Calculated properties

At the HSE06 level, a MgAgCl3(10-10) slab (P-31m) (17.0 Å film) shows a calculated E_g^dir of 4.584 eV.
According to HISS+SOC, dichlorodioxomolybdenum(VI) (MoO2Cl2) (Pmc2_1) has a calculated E_g^dir of 3.669 eV.
According to HSE06, an InCu3O2(110) slab (Cmce) (6.9 Å film) has a calculated E_g^dir of 1.053 eV.
At the HSE06 level, dilead trioxide (Pb2O3) (R-3) shows a calculated E_g^dir of 2.425 eV.
At the HSE06 level, a Ga4AlN2P3(11-20) slab (R3m) (5.4 Å film) shows a calculated E_g^dir of 1.666 eV.
At the r2SCAN level, a TaTi2O6(001) slab (P4_2/mnm) (17.9 Å film) shows a calculated E_g^dir of 0.241 eV.
At the HSE06 level, a SnGe3(110) slab (Imm2) (11.9 Å film, hydrogen-capped) shows a calculated E_g^dir of 1.067 eV.
According to N12-SX, a K3Cl2I(11-20) slab (P-3m1) (11.4 Å film) has a calculated E_g^dir of 4.388 eV.